Simulation summary

Task: estimate the scalar-relativistic r2SCAN result for an isolated pair of neutral V and Ba atoms (lowest electronic state found, spin-unrestricted).
Answer: expectation value of the S² operator with the atoms 1.3 Å apart 3.76, expectation value of the S² operator with the atoms 1.4 Å apart 3.77, expectation value of the S² operator with the atoms 1.5 Å apart 3.78, expectation value of the S² operator with the atoms 1.6 Å apart 3.79, expectation value of the S² operator with the atoms 1.8 Å apart 8.79 and expectation value of the S² operator with the atoms 2 Å apart 8.87

Q: What does scalar-relativistic r2SCAN give for an isolated F⁰–Ir⁰ atom pair (lowest-lying state found, unrestricted orbitals)?
A: The expectation value of the S² operator with the atoms 0.2 Å apart is 0.00, the expectation value of the S² operator with the atoms 0.25 Å apart is 0.00, the expectation value of the S² operator with the atoms 0.3 Å apart is 2.01, the expectation value of the S² operator with the atoms 0.35 Å apart is 2.01, the expectation value of the S² operator with the atoms 0.4 Å apart is 2.01 and the expectation value of the S² operator with the atoms 0.45 Å apart is 2.01.

Q: What does scalar-relativistic r2SCAN give for an isolated La⁰–Tl⁰ atom pair (lowest-lying state found, unrestricted orbitals)?
A: The expectation value of the S² operator with the atoms 0.4 Å apart is 0.00, the expectation value of the S² operator with the atoms 0.45 Å apart is 0.00, the expectation value of the S² operator with the atoms 0.5 Å apart is 0.00, the expectation value of the S² operator with the atoms 0.6 Å apart is 0.00, the expectation value of the S² operator with the atoms 0.7 Å apart is 6.01 and the expectation value of the S² operator with the atoms 0.8 Å apart is 0.00.

Task: estimate the scalar-relativistic r2SCAN result for an isolated pair of neutral Cd and I atoms (lowest electronic state found, spin-unrestricted).
Answer: expectation value of the S² operator with the atoms 1.4 Å apart 0.75, expectation value of the S² operator with the atoms 1.5 Å apart 0.75, expectation value of the S² operator with the atoms 1.6 Å apart 0.75, expectation value of the S² operator with the atoms 1.8 Å apart 0.75, expectation value of the S² operator with the atoms 2 Å apart 0.75 and expectation value of the S² operator with the atoms 2.2 Å apart 0.75

Q: What does scalar-relativistic r2SCAN give for an isolated Be⁰–Ir⁰ atom pair (lowest-lying state found, unrestricted orbitals)?
A: The expectation value of the S² operator with the atoms 0.45 Å apart is 0.75, the expectation value of the S² operator with the atoms 0.5 Å apart is 0.75, the expectation value of the S² operator with the atoms 0.6 Å apart is 0.75, the expectation value of the S² operator with the atoms 0.7 Å apart is 0.75, the expectation value of the S² operator with the atoms 0.8 Å apart is 0.75 and the expectation value of the S² operator with the atoms 0.9 Å apart is 0.75.

Q: What does scalar-relativistic r2SCAN give for an isolated F⁰–Rh⁰ atom pair (lowest-lying state found, unrestricted orbitals)?
A: The expectation value of the S² operator with the atoms 1.1 Å apart is 2.02, the expectation value of the S² operator with the atoms 1.2 Å apart is 2.02, the expectation value of the S² operator with the atoms 1.3 Å apart is 2.02, the expectation value of the S² operator with the atoms 1.4 Å apart is 2.02, the expectation value of the S² operator with the atoms 1.5 Å apart is 2.02 and the expectation value of the S² operator with the atoms 1.6 Å apart is 2.02.

Task: estimate the scalar-relativistic r2SCAN result for an isolated Al⁰–Cd⁰ atom pair (lowest-lying state found, unrestricted orbitals).
Answer: expectation value of the S² operator with the atoms 0.2 Å apart 0.75, expectation value of the S² operator with the atoms 0.25 Å apart 0.75, expectation value of the S² operator with the atoms 0.3 Å apart 0.75, expectation value of the S² operator with the atoms 0.35 Å apart 0.76, expectation value of the S² operator with the atoms 0.4 Å apart 0.76 and expectation value of the S² operator with the atoms 0.45 Å apart 0.76

Task: estimate the scalar-relativistic r2SCAN result for an isolated pair of neutral Be and I atoms (lowest electronic state found, spin-unrestricted).
Answer: expectation value of the S² operator with the atoms 1.6 Å apart 0.75, expectation value of the S² operator with the atoms 1.8 Å apart 0.75 and expectation value of the S² operator with the atoms 2 Å apart 0.75

Q: What does scalar-relativistic r2SCAN give for an isolated pair of neutral Br and In atoms (lowest electronic state found, spin-unrestricted)?
A: The expectation value of the S² operator with the atoms 0.3 Å apart is 2.00, the expectation value of the S² operator with the atoms 0.35 Å apart is 0.00, the expectation value of the S² operator with the atoms 0.4 Å apart is 2.00, the expectation value of the S² operator with the atoms 0.45 Å apart is 2.18, the expectation value of the S² operator with the atoms 0.5 Å apart is 2.33 and the expectation value of the S² operator with the atoms 0.6 Å apart is 2.01.

Task: estimate the scalar-relativistic r2SCAN result for an isolated Ar⁰–Hf⁰ atom pair (lowest-lying state found, unrestricted orbitals).
Answer: expectation value of the S² operator with the atoms 0.7 Å apart 0.00, expectation value of the S² operator with the atoms 0.8 Å apart 0.00, expectation value of the S² operator with the atoms 0.9 Å apart 0.00, expectation value of the S² operator with the atoms 1 Å apart 2.01, expectation value of the S² operator with the atoms 1.1 Å apart 1.00 and expectation value of the S² operator with the atoms 1.2 Å apart 1.01

Task: estimate the scalar-relativistic r2SCAN result for an isolated Rb⁰–Ta⁰ atom pair (lowest-lying state found, unrestricted orbitals).
Answer: expectation value of the S² operator with the atoms 2.4 Å apart 6.04, expectation value of the S² operator with the atoms 2.6 Å apart 6.04 and expectation value of the S² operator with the atoms 2.8 Å apart 6.05

Task: estimate the scalar-relativistic r2SCAN result for an isolated Li⁰–K⁰ atom pair (lowest-lying state found, unrestricted orbitals).
Answer: expectation value of the S² operator with the atoms 2 Å apart 0.00, expectation value of the S² operator with the atoms 2.2 Å apart 0.00, expectation value of the S² operator with the atoms 2.4 Å apart 0.00, expectation value of the S² operator with the atoms 2.6 Å apart 0.00 and expectation value of the S² operator with the atoms 2.8 Å apart 0.00

Task: estimate the scalar-relativistic r2SCAN result for an isolated Ru⁰–Bi⁰ atom pair (lowest-lying state found, unrestricted orbitals).
Answer: expectation value of the S² operator with the atoms 0.9 Å apart 3.76, expectation value of the S² operator with the atoms 1 Å apart 3.76, expectation value of the S² operator with the atoms 1.1 Å apart 3.76, expectation value of the S² operator with the atoms 1.2 Å apart 3.76, expectation value of the S² operator with the atoms 1.3 Å apart 3.76 and expectation value of the S² operator with the atoms 1.4 Å apart 0.76

Q: What does scalar-relativistic r2SCAN give for an isolated pair of neutral Ne and Pt atoms (lowest electronic state found, spin-unrestricted)?
A: The expectation value of the S² operator with the atoms 0.6 Å apart is 0.00, the expectation value of the S² operator with the atoms 0.7 Å apart is 0.47, the expectation value of the S² operator with the atoms 0.8 Å apart is 0.48, the expectation value of the S² operator with the atoms 0.9 Å apart is 0.00, the expectation value of the S² operator with the atoms 1 Å apart is 0.00 and the expectation value of the S² operator with the atoms 1.1 Å apart is 0.00.

Q: What does scalar-relativistic r2SCAN give for an isolated B⁰–I⁰ atom pair (lowest-lying state found, unrestricted orbitals)?
A: The expectation value of the S² operator with the atoms 1.1 Å apart is 0.00, the expectation value of the S² operator with the atoms 1.2 Å apart is 0.00, the expectation value of the S² operator with the atoms 1.3 Å apart is 0.00, the expectation value of the S² operator with the atoms 1.4 Å apart is 0.00, the expectation value of the S² operator with the atoms 1.5 Å apart is 0.00 and the expectation value of the S² operator with the atoms 1.6 Å apart is 0.00.

Task: estimate the scalar-relativistic r2SCAN result for an isolated S⁰–Cd⁰ atom pair (lowest-lying state found, unrestricted orbitals).
Answer: expectation value of the S² operator with the atoms 0.25 Å apart 0.00, expectation value of the S² operator with the atoms 0.3 Å apart 2.02, expectation value of the S² operator with the atoms 0.35 Å apart 2.01, expectation value of the S² operator with the atoms 0.4 Å apart 2.01, expectation value of the S² operator with the atoms 0.45 Å apart 0.00 and expectation value of the S² operator with the atoms 0.5 Å apart 0.00

Task: estimate the scalar-relativistic r2SCAN result for an isolated pair of neutral N and Cl atoms (lowest electronic state found, spin-unrestricted).
Answer: expectation value of the S² operator with the atoms 0.1 Å apart 2.02, expectation value of the S² operator with the atoms 0.125 Å apart 2.01, expectation value of the S² operator with the atoms 0.15 Å apart 0.00, expectation value of the S² operator with the atoms 0.2 Å apart 0.00, expectation value of the S² operator with the atoms 0.25 Å apart 0.00 and expectation value of the S² operator with the atoms 0.3 Å apart 0.00

Q: What does scalar-relativistic r2SCAN give for an isolated Sc⁰–Ni⁰ atom pair (lowest-lying state found, unrestricted orbitals)?
A: The expectation value of the S² operator with the atoms 0.5 Å apart is 3.76, the expectation value of the S² operator with the atoms 0.6 Å apart is 0.77, the expectation value of the S² operator with the atoms 0.7 Å apart is 0.76, the expectation value of the S² operator with the atoms 0.8 Å apart is 0.76, the expectation value of the S² operator with the atoms 0.9 Å apart is 0.77 and the expectation value of the S² operator with the atoms 1 Å apart is 0.77.

Q: What does scalar-relativistic r2SCAN give for an isolated pair of neutral O and Re atoms (lowest electronic state found, spin-unrestricted)?
A: The expectation value of the S² operator with the atoms 0.5 Å apart is 0.76, the expectation value of the S² operator with the atoms 0.6 Å apart is 0.75, the expectation value of the S² operator with the atoms 0.7 Å apart is 0.75, the expectation value of the S² operator with the atoms 0.8 Å apart is 0.75, the expectation value of the S² operator with the atoms 0.9 Å apart is 0.75 and the expectation value of the S² operator with the atoms 1 Å apart is 0.76.

Q: What does scalar-relativistic r2SCAN give for an isolated C⁰–Sc⁰ atom pair (lowest-lying state found, unrestricted orbitals)?
A: The expectation value of the S² operator with the atoms 0.1 Å apart is 3.75, the expectation value of the S² operator with the atoms 0.125 Å apart is 3.75, the expectation value of the S² operator with the atoms 0.15 Å apart is 1.49, the expectation value of the S² operator with the atoms 0.2 Å apart is 3.75, the expectation value of the S² operator with the atoms 0.25 Å apart is 0.75 and the expectation value of the S² operator with the atoms 0.3 Å apart is 0.75.

Q: What does scalar-relativistic r2SCAN give for an isolated Sr⁰–Y⁰ atom pair (lowest-lying state found, unrestricted orbitals)?
A: The expectation value of the S² operator with the atoms 1.3 Å apart is 3.76, the expectation value of the S² operator with the atoms 1.4 Å apart is 3.76, the expectation value of the S² operator with the atoms 1.5 Å apart is 3.76, the expectation value of the S² operator with the atoms 1.6 Å apart is 3.76, the expectation value of the S² operator with the atoms 1.8 Å apart is 3.77 and the expectation value of the S² operator with the atoms 2 Å apart is 3.78.

Q: What does scalar-relativistic r2SCAN give for an isolated Sn⁰–Bi⁰ atom pair (lowest-lying state found, unrestricted orbitals)?
A: The expectation value of the S² operator with the atoms 0.4 Å apart is 3.76, the expectation value of the S² operator with the atoms 0.45 Å apart is 3.76, the expectation value of the S² operator with the atoms 0.5 Å apart is 0.75, the expectation value of the S² operator with the atoms 0.6 Å apart is 3.76, the expectation value of the S² operator with the atoms 0.7 Å apart is 3.76 and the expectation value of the S² operator with the atoms 0.8 Å apart is 3.76.

Q: What does scalar-relativistic r2SCAN give for an isolated pair of neutral Rh and Hf atoms (lowest electronic state found, spin-unrestricted)?
A: The expectation value of the S² operator with the atoms 0.8 Å apart is 3.75, the expectation value of the S² operator with the atoms 0.9 Å apart is 1.00, the expectation value of the S² operator with the atoms 1 Å apart is 0.86, the expectation value of the S² operator with the atoms 1.1 Å apart is 0.86, the expectation value of the S² operator with the atoms 1.2 Å apart is 0.96 and the expectation value of the S² operator with the atoms 1.3 Å apart is 0.76.

Q: What does scalar-relativistic r2SCAN give for an isolated pair of neutral Ar and K atoms (lowest electronic state found, spin-unrestricted)?
A: The expectation value of the S² operator with the atoms 0.15 Å apart is 1.37, the expectation value of the S² operator with the atoms 0.2 Å apart is 8.75, the expectation value of the S² operator with the atoms 0.25 Å apart is 0.78, the expectation value of the S² operator with the atoms 0.3 Å apart is 3.75, the expectation value of the S² operator with the atoms 0.35 Å apart is 3.75 and the expectation value of the S² operator with the atoms 0.4 Å apart is 0.76.

Task: estimate the scalar-relativistic r2SCAN result for an isolated Fe⁰–Xe⁰ atom pair (lowest-lying state found, unrestricted orbitals).
Answer: expectation value of the S² operator with the atoms 0.7 Å apart 0.00, expectation value of the S² operator with the atoms 0.8 Å apart 0.00, expectation value of the S² operator with the atoms 0.9 Å apart 0.00, expectation value of the S² operator with the atoms 1 Å apart 0.00, expectation value of the S² operator with the atoms 1.1 Å apart 0.00 and expectation value of the S² operator with the atoms 1.2 Å apart 2.01

Task: estimate the scalar-relativistic r2SCAN result for an isolated pair of neutral Si and Lu atoms (lowest electronic state found, spin-unrestricted).
Answer: expectation value of the S² operator with the atoms 0.6 Å apart 3.76, expectation value of the S² operator with the atoms 0.7 Å apart 3.77, expectation value of the S² operator with the atoms 0.8 Å apart 3.77, expectation value of the S² operator with the atoms 0.9 Å apart 3.78, expectation value of the S² operator with the atoms 1 Å apart 0.76 and expectation value of the S² operator with the atoms 1.1 Å apart 0.77

Q: What does scalar-relativistic r2SCAN give for an isolated Ar⁰–Mn⁰ atom pair (lowest-lying state found, unrestricted orbitals)?
A: The expectation value of the S² operator with the atoms 3 Å apart is 8.78, the expectation value of the S² operator with the atoms 3.25 Å apart is 8.78 and the expectation value of the S² operator with the atoms 3.5 Å apart is 8.78.

Q: What does scalar-relativistic r2SCAN give for an isolated Na⁰–In⁰ atom pair (lowest-lying state found, unrestricted orbitals)?
A: The expectation value of the S² operator with the atoms 1.8 Å apart is 2.01, the expectation value of the S² operator with the atoms 2 Å apart is 2.01, the expectation value of the S² operator with the atoms 2.2 Å apart is 2.01, the expectation value of the S² operator with the atoms 2.4 Å apart is 2.01 and the expectation value of the S² operator with the atoms 2.6 Å apart is 2.01.

Task: estimate the scalar-relativistic r2SCAN result for an isolated pair of neutral Os and Bi atoms (lowest electronic state found, spin-unrestricted).
Answer: expectation value of the S² operator with the atoms 0.45 Å apart 1.75, expectation value of the S² operator with the atoms 0.5 Å apart 0.75, expectation value of the S² operator with the atoms 0.6 Å apart 0.75, expectation value of the S² operator with the atoms 0.7 Å apart 0.76, expectation value of the S² operator with the atoms 0.8 Å apart 0.76 and expectation value of the S² operator with the atoms 0.9 Å apart 0.76

Q: What does scalar-relativistic r2SCAN give for an isolated Se⁰–Nb⁰ atom pair (lowest-lying state found, unrestricted orbitals)?
A: The expectation value of the S² operator with the atoms 0.7 Å apart is 0.75, the expectation value of the S² operator with the atoms 0.8 Å apart is 0.75, the expectation value of the S² operator with the atoms 0.9 Å apart is 0.75, the expectation value of the S² operator with the atoms 1 Å apart is 0.75, the expectation value of the S² operator with the atoms 1.1 Å apart is 0.75 and the expectation value of the S² operator with the atoms 1.2 Å apart is 3.76.

Q: What does scalar-relativistic r2SCAN give for an isolated B⁰–Zr⁰ atom pair (lowest-lying state found, unrestricted orbitals)?
A: The expectation value of the S² operator with the atoms 0.125 Å apart is 3.75, the expectation value of the S² operator with the atoms 0.15 Å apart is 3.75, the expectation value of the S² operator with the atoms 0.2 Å apart is 3.75, the expectation value of the S² operator with the atoms 0.25 Å apart is 3.75, the expectation value of the S² operator with the atoms 0.3 Å apart is 3.75 and the expectation value of the S² operator with the atoms 0.35 Å apart is 3.75.

Task: estimate the scalar-relativistic r2SCAN result for an isolated Ru⁰–Cd⁰ atom pair (lowest-lying state found, unrestricted orbitals).
Answer: expectation value of the S² operator with the atoms 0.8 Å apart 2.01, expectation value of the S² operator with the atoms 0.9 Å apart 2.01, expectation value of the S² operator with the atoms 1 Å apart 2.01, expectation value of the S² operator with the atoms 1.1 Å apart 2.06, expectation value of the S² operator with the atoms 1.2 Å apart 0.44 and expectation value of the S² operator with the atoms 1.3 Å apart 0.00